compound  space group  system  theory  result
CsLiCeCl5  C2/c  -  r2SCAN+U  largest spin moment within a sphere 0.99 μB; mean spin splitting in the top 1 eV of filled states 0.000 eV; mean spin splitting in the bottom 1 eV of empty states 0.002 eV; best other order less best altermagnet 0.0 meV per magnetic atom
Cs$_{3}$PtP$_{2}$  C2/c, No. 15  -  r2SCAN+rVV10  states at the Fermi level 0.13 per eV per atom
La$_{8}$Rh$_{5}$Ir  I-4, No. 82  -  r²SCAN  states at the Fermi level per eV per atom of its element (La 5d) 0.75; states at the Fermi level per eV per atom of its element (La 4f) 0.074; states at the Fermi level per eV per atom of its element (Rh 4d) 0.20; states at the Fermi level per eV per atom of its element (Ir 5d) 0.21
C$_{7}$H$_{4}$N$_{3}$OTl  P-1, No. 2  -  r2SCAN+rVV10  bulk modulus 16 GPa
Ba$_{2}$Sr$_{3}$Ge$_{3}$Si$_{4}$  P-62m, No. 189  -  r²SCAN  formation energy -0.59 eV per atom
CuTi$_{2}$Se$_{4}$  Fd-3m, No. 227  -  r²SCAN  nearest neighbours (Cu–Se) 2.36 Å; nearest neighbours (Ti–Se) 2.58 Å
La$_{6}$Rh$_{2}$IrPt  R3, No. 146  -  r²SCAN  electrons per atom (filled shells, La 5d) 2.0; band centre from the Fermi level (filled shells, La 5d) -2.24 eV; electrons per atom (filled shells, La 4f) 0.2; band centre from the Fermi level (filled shells, La 4f) -2.28 eV; electrons per atom (filled shells, Rh 4d) 8.4; band centre from the Fermi level (filled shells, Rh 4d) -2.60 eV
Sc2Mo3Ge4  Pnma  -  r²SCAN  plasma frequency 1.33 eV; rms Fermi velocity 1.85 ×10⁵ m/s; resistivity times mean free path 55.5 ×10⁻¹⁶ Ω m²; lowest plasma frequency 0.93 eV; highest plasma frequency 1.66 eV; resistivity times mean free path along best axis 38.0 ×10⁻¹⁶ Ω m²
TmRh4B4  P42/nmc, #137  -  r²SCAN  formation energy -0.65 eV per atom
Fe2Co3  C2/m  -  r²SCAN  interband ε2 (0.5 eV) 37; interband ε2 (0.75 eV) 22; interband ε2 (1 eV) 14; interband ε2 (1.25 eV) 15; interband ε2 (1.5 eV) 17; interband ε2 (2 eV) 17
RbNp$_{2}$Cl$_{8}$  P-1, No. 2  recoil-free γ-ray resonance absorption by neptunium-237  r²SCAN  isomer shift against NpAl2 (Np) 15 mm/s
Mn$_{2}$FeCr$_{3}$O$_{8}$  R-3m, No. 166  -  r2SCAN+U  bulk modulus 184 GPa